First-principles data

crystal; space group; system; functional; remark; surface energy per unit area [J/m^2]
CdZn4S3Te2; Imm2; (010) surface, 8.1 Å film; LDA; doubtful: it includes the strain energy of another functional's geometry; 0.50